DFT results

formula  symmetry  theory  result
Ba2Ru4Ge2AsP  Amm2  PBEsol  bulk modulus 77 GPa
intermetallic Mg3ZnZr4Bi4  I4mm  HSE06  formation energy -0.43 eV/atom